Simulation summary

With DFT (r2SCAN), we obtain for a (023)-oriented surface of Zr3P (Cmcm, No. 63) a specific surface energy of 1.83 J/m^2.

Calculations on a (112)-oriented surface of Be5ZnLiBO8 (P-42m, No. 111) with DFT (r2SCAN) yield a specific surface energy of 1.94 J/m^2.

Calculations on a (110)-oriented surface of ZrHf3MgCa3O12 (P41, No. 76) with DFT (r2SCAN) yield a specific surface energy of 1.42 J/m^2.

Calculations on a (0001)-oriented surface of AlPtHf6Sb (P-6, No. 174) with DFT (r2SCAN) yield a specific surface energy of 1.93 J/m^2.

Calculations on a (100)-oriented surface of Be3Ir4Si (I4/mmm, No. 139) with DFT (r2SCAN) yield a specific surface energy of 2.68 J/m^2.

Calculations on the (221) surface of MgHf3N (Pm-3m) with DFT (r2SCAN) yield a specific surface energy of 1.98 J/m^2.

Calculations on a (101)-oriented surface of Mo5B6 (Cmmm, No. 65) with DFT (r2SCAN) yield a specific surface energy of 2.33 J/m^2.

Calculations on a (203)-oriented surface of Pd11MgP2 (P4/mmm, No. 123) with DFT (r2SCAN) yield a specific surface energy of 1.57 J/m^2.

Calculations on a (001)-oriented surface of Ta2ZrC2 (Immm, No. 71) with DFT (r2SCAN) yield a specific surface energy of 2.78 J/m^2.

Calculations on a (210)-oriented surface of rock-salt indium monotelluride with r2SCAN+rVV10 yield a specific surface energy of 0.45 J/m^2.

Calculations on a (100)-oriented surface of Tl2Ge2O7 (P41212, No. 92) with DFT (r2SCAN) yield a specific surface energy of 1.01 J/m^2.

With DFT (r2SCAN), we obtain for a (01-1)-oriented surface of Ta2N3F (P-1, No. 2) a specific surface energy of 1.10 J/m^2.

Calculations on the (110) surface of Lu2Hf4Ga3C3 (Cmcm) with DFT (r2SCAN) yield a specific surface energy of 2.07 J/m^2.

With DFT (r2SCAN), we obtain for a (001)-oriented surface of InTa2TiB4 (Pmmm, No. 47) a specific surface energy of 1.49 J/m^2.

Calculations on a (10-11)-oriented surface of Ru7Co (P-6m2, No. 187) with DFT (r2SCAN) yield a specific surface energy of 3.13 J/m^2.

Calculations on a (110)-oriented surface of Zr3MgN (Pm-3m, No. 221) with DFT (r2SCAN) yield a specific surface energy of 2.05 J/m^2.